Calculated properties

RPBE gives the (010) surface of PtPdGeSi (P21/m) (7.2 Å film) a D(E) averaged from about 0.2 eV below to about 0.2 eV above E_F of 0.361 states/eV per atom.
LDA gives a freestanding sheet of monoclinic NbWSe₄ (Cm) (1-layer slab) (remark: doubtful: it includes the strain energy of another functional's geometry) a heat of formation of -0.7 eV/atom.
LDA gives rhombohedral PbSnSeTe (R3m) (remark: doubtful: the gap is so narrow that the bands may be crossed or inverted) a computed E_gap of 0.1 eV.
GGA-PBEsol predicts that a (100) slab of monoclinic NbW₂Mo₃ (C2/m) (t_film = 9.5 Å) has a surface formation energy of 4.0 J/m2.
r2SCAN+D3(BJ) predicts that cubic Li₂AgCd (F4̄3m) has a computed E_gap of 0.0 eV.
GGA-PBEsol gives trigonal copper gallium sulfide (P3m1) an a-axis lattice constant of 3.731 angstrom, a unit-cell parameter c of 6.137 angstrom, a density of 4.430 g cm⁻³, a mean nearest-neighbor separation of 2.231 angstrom and a shortest nearest-neighbor distance of 2.199 angstrom. When CuGaS2 (chalcopyrite, I-42d) is measured, the density is 4.35 g/cm³.
GGA-PBE gives InAlO3 (R32) a computed widest gap in the density of states around E_F of 2.516 eV and a computed highest occupied to lowest unoccupied eigenvalue gap of 2.516 eV.
AM05 predicts that the point defect Ge(Zr)⁰ in tetragonal Zr₂GeSiO₈ (P4̄m2) (24-atom cell, μ_i = μ_i(pure element)) (remark: doubtful: it includes the strain energy of another functional's geometry) has an E_form of 5.7 eV.
LDA gives the point defect Te(S) in pyrite copper disulfide (12.5% Te doping) a D(E) averaged from about 0.4 eV below to about 0.4 eV above E_F of 0.490 states/eV per atom.
GGA-PBEsol predicts that a (001) slab of rock salt hafnium carbide (Fm3̄m) (t_film = 20.7 Å) has a mean nearest-neighbor separation of 2.276 angstrom, an extent of the slab's atomic coordinates along the surface normal of 18.50 angstrom and a shortest nearest-neighbor distance of 2.210 angstrom.
GGA-PBEsol predicts that the (100) surface of HfTiO4 (I-4m2) (3.9 Å film) has a mean nearest-neighbor separation of 1.891 angstrom, an extent of the slab's atomic coordinates along the surface normal of 3.199 angstrom and a shortest nearest-neighbor distance of 1.777 angstrom.
PBE+D3(BJ) predicts that Bi2SbAsSe3Te3 (Pm) has a mixing enthalpy with respect to Cm Bi₂Sb₂Se₃Te₃ and Cm Bi₂As₂Se₃Te₃ of 2.992 meV atom⁻¹.
PET-MAD-S 1.6 (machine-learned potential) gives a (112̄0) slab of rhombohedral GeSnSTe (R3m) (t_film = 6.3 Å) a surface formation energy of 0.4 J/m2.
LDA gives a freestanding sheet of tetragonal PbSnO₂ (P4mm) (1-layer slab) a heat of formation of -1.2 eV/atom.
GGA-PBE predicts that the (100) surface of ZrCoH3 (Cmcm) (7.1 Å film) has a D(E) averaged from about 0.2 eV below to about 0.2 eV above E_F of 0.430 states/eV per atom, a near-E_F spin polarization of 25.75 % and a largest local magnetic moment (spin contribution) of 0.753 Bohr magnetons.
r²SCAN predicts that a (100) slab of orthorhombic In₃Al₂As₂Sb₃ (Imm2) (t_film = 8.9 Å) (remark: doubtful: it includes the strain energy of another functional's geometry) has a surface formation energy of 0.5 J/m2.